First-principles data

Task: estimate the GGA-PBE result for Sr₂HfPbO₆ in P4/mmm.
Answer: electron effective mass m* 0.28 m_0